First-principles data

* Ni2Pt6Al (P42/mnm): DFT-r2SCAN net magnetic moment μ 0.27 μ_B/atom
* NbCrFe (Amm2): DFT-r2SCAN net magnetic moment μ 0.14 μ_B/atom
* hexagonal CuSb2Ti6 (P-62m): DFT-r2SCAN net magnetic moment μ 0.00 μ_B/atom
* rhombohedral La3NpS8Tl3 (R-3m): r²SCAN+rVV10 net magnetic moment μ 0.00 μ_B/atom
* orthorhombic F11Fe2Pa (Ibam): r²SCAN+U net magnetic moment μ 0.00 μ_B/atom
* MgFeF5 (C2/c): r²SCAN+U net magnetic moment μ 0.00 μ_B/atom
* orthorhombic Ni2O8PtU (Cmmm): r²SCAN+U net magnetic moment μ 0.33 μ_B/atom
* FrNi(CO3)2 (R-3): r²SCAN+U net magnetic moment μ 0.10 μ_B/atom
* rhombohedral Co3MnNb2 (R-3m): DFT-r2SCAN net magnetic moment μ 0.00 μ_B/atom
* orthorhombic AsRu6V5 (Immm): DFT-r2SCAN net magnetic moment μ 0.00 μ_B/atom
* hexagonal CoCrIr6 (P-6m2): DFT-r2SCAN net magnetic moment μ 0.30 μ_B/atom
* orthorhombic IrF4 (iridium(IV) fluoride) (Fdd2): DFT-r2SCAN net magnetic moment μ 0.20 μ_B/atom